DFT results

We ran r2SCAN meta-GGA on an O atom (bonded to 1 Ga and 2 Zn; 2.77 Å from the defect) at an O vacancy (charge +2; the missing O was bonded to 3 Ga; nearest metals Ga at 2.3 Å, Ga at 2.4 Å, Ga at 2.7 Å, Zn at 2.9 Å and Ga at 3.1 Å) in amorphous gallium zinc oxide with an atomic Ga:Zn ratio of 2:1 (remark: not checked against measurements; a learned potential made the glass; includes a lasting rearrangement of the glass; without the cell's charged background, about 0.2 eV higher per unit of positive charge; with the core hole its sign may differ) and found that its O 1s binding energy shift in the initial-state approximation, relative to the O mean in the pristine film is -0.74 eV and its initial-state oxygen 1s core-electron binding energy minus that of the same atom without the defect is -0.15 eV.